1. low-density amorphous structure of InGaZnO4 at 4.75 grams per cubic centimetre, O atom (bonded to 2 In and 1 Ga; 3.24 Å from the defect) at an O vacancy (charge 0; the missing O was bonded to 2 In and 1 Zn; nearest metals In at 2.1 Å, In at 2.2 Å, Zn at 2.5 Å, Zn at 2.8 Å and Zn at 3.6 Å): r2SCAN (remark: such values missed their lab check; a learned potential made the glass) oxygen-17 quadrupolar coupling C_Q 5.99 MHz, EFG asymmetry parameter η 0.44
2. amorphous mixed oxide of indium, gallium and zinc in the atomic proportions 1:1:4, O atom (bonded to 3 Ga; 3.19 Å from the defect) at an O vacancy (charge 0; the missing O was bonded to 1 In, 1 Ga and 1 Zn; nearest metals Ga at 1.4 Å, Zn at 1.5 Å, In at 2.8 Å, Ga at 3.3 Å and Zn at 3.5 Å): HSE06 on r2SCAN geometries (remark: such values missed their lab check; a learned potential made the glass) oxygen-17 quadrupolar coupling C_Q 4.95 MHz